Simulation summary

crystal & case & functional & remark & energy of the interstitial O above the most stable state of O there [eV] \\
\hline
O diffusion along the coincidence interface of Mo(110) with N-terminated WC-type TaN(0001) & 15:14 heterointerface supercell, azimuthal angle 0.4°, misfit strain of 1.4% and -0.7% accommodated in TaN & PBEsol & the same calculation in r2SCAN missed its lab check; an idealized interface; metastable, as the host can rebuild around the defect & 0.00 \\